Computed values

According to DD-RSH-CAM, Mo on Al's site in GaAl3P4 (P-43m) (an ordered alloy) has a r_min(Mo–P), charge state q = +1 of 2.37 Å, a displacement of Mo from the lattice site in charge state +1 of 0.01 Å, a r_min(Mo–P), charge state q = 0 of 2.41 Å, a displacement of Mo from the lattice site in charge state 0 of 0.07 Å, a r_min(Mo–P), charge state q = -1 of 2.44 Å and a displacement of Mo from the lattice site in charge state -1 of 0.02 Å.

At the DD-RSH-CAM level, the Mo(i) defect in InP shows a r_min(Mo–P), charge state q = +3 of 2.44 Å and a r_min(Mo–P), charge state q = +2 of 2.49 Å.